[r²SCAN+SOC] theta-TaN (space group P-6m2), As substituting for Ta, 1 in 18: density of states within about 0.4 eV of the Fermi level = 0.096 states/eV per atom
[r2SCAN meta-GGA] Al3V2 (space group No. 213), (001)-oriented surface, film 6.6 angstroms in thickness: mean distance to the nearest neighbour = 2.529 Å, distance between the film's outermost nuclei = 5.844 Å, shortest distance between two atoms = 2.214 Å
[PET-OMAD-S (machine-learned potential)] ordered Hg0.6Zn0.4Se0.4Te0.6 (space group No. 8), (010)-oriented surface, film 4.3 angstroms in thickness: surface energy = 0.17 J/m²
[HSE06 hybrid DFT] SSeW, Sb atom occupying a W lattice site (next to 4 S and 2 Se) in a sheet, 12.5% Sb doping: calculated widest gap near the Fermi level = 0.622 eV, calculated gap between filled and empty levels = 0.000 eV
[DFT (PBEsol)] ZnCu3Sn3SiP8 (space group C2): volume = 20.2 Å³ per atom
[r²SCAN+D3(BJ)] HfTiSnS6 (space group Cm), neutral S vacancy (next to 1 Sn and 2 Ti), 27-atom cell: mean outward shift of the defect site's first shell of neighbours = 0.225 Å, largest shift of a host atom = 0.518 Å
[DFT-LDA] monoclinic InVO4 (space group C2/m), Nb substituting for In (site 1 of 2), 25% Nb: calculated gap between filled and empty levels = 0.036 eV
[AM05] triclinic CaGe2O5, Se atom occupying an O lattice site (site 3 of 5), 3.33% Se doping: calculated widest gap near the Fermi level = 2.232 eV, calculated gap between filled and empty levels = 2.232 eV
[r2SCAN meta-GGA] Fe14GeZn (space group No. 65), neutral vacant Fe site (site 6 of 6), 32 atoms/cell (remark: doubtful: the result may have an error that comes from the set-up or the analysis): mean outward shift of the defect site's first shell of neighbours = -0.041 Å
[r²SCAN+SOC] CuRhSnTi (space group No. 216), (110)-oriented surface, film 8.8 angstroms in thickness: work function = 4.43 eV
[DFT (PBEsol)] Cd5S6Zn (space group No. 6), neutral vacant S site (site 2 of 6), pure-element reservoirs, 24-atom supercell: formation energy = 2.62 eV
[HSE06 hybrid DFT] B20 iron monosilicide: calculated widest gap near the Fermi level = 1.508 eV, calculated gap between filled and empty levels = 1.508 eV; vs measured: band gap = 0.06 eV (B20, approximate value)
[SevenNet-l3i5 (machine-learned potential)] Ba2LaCu3O7 (La-123) (space group No. 99), C atom occupying an O lattice site (site 3 of 4), 1 out of 28: substitution energy = 5.51 eV
[HSE06 hybrid DFT] CsMo3Te3, (10-10)-oriented slab, thickness ≈ 9 Å: calculated band gap = 0.00 eV
[DFT (PBEsol)] IrRhW (space group No. 11): density of states within about 0.2 eV of the Fermi level = 0.693 states/eV per atom, shear modulus (Hill average) = 181.8 GPa, Young's modulus (Hill average) = 464.3 GPa, Poisson's ratio (Hill average) = 0.277, longitudinal speed of sound in a polycrystal = 5.634 km/s, transverse speed of sound in a polycrystal = 3.130 km/s
[HSE06 hybrid DFT] 4H-zinc sulphide, Pb atom occupying a Zn lattice site (site 1 of 2), 1 out of 16: calculated widest gap near the Fermi level = 2.044 eV, calculated gap between filled and empty levels = 2.044 eV; vs measured: undoped ZnS (4H, P63mc): band gap = 3.85 eV